Computed values

1. a-InGaZnO4, O atom (bonded to 2 Ga and 1 Zn; 2.65 Å from the defect) at interstitial H (charge -1; as H on metal; nearest metals Zn at 1.7 Å, Zn at 1.8 Å, Ga at 3.0 Å, Ga at 3.0 Å and Zn at 3.2 Å): r2SCAN meta-GGA (remark: such values missed their lab check; a learned potential made the glass; usually not the lowest form at this charge) nuclear quadrupole coupling constant C_Q of ¹⁷O 4.85 MHz, electric field gradient asymmetry parameter 0.72
2. amorphous In-Ga-O with In:Ga = 2:1, O atom (bonded to 1 In and 2 Ga; to 2 In and 2 Ga without the defect; 3.50 Å from the defect) at interstitial H (charge +1; as a hydroxyl; nearest metals Ga at 2.4 Å, In at 2.4 Å, Ga at 2.6 Å, Ga at 2.6 Å and In at 2.8 Å): r2SCAN meta-GGA (remark: such values missed their lab check; a learned potential made the glass; includes a lasting rearrangement of the glass) nuclear quadrupole coupling constant C_Q of ¹⁷O -3.18 MHz, electric field gradient asymmetry parameter 0.85